Computed values

Na3OI (Pm-3m), -2.4% biaxial strain in the (001) plane | PBE | cell volume per atom 20.6 Å3/atom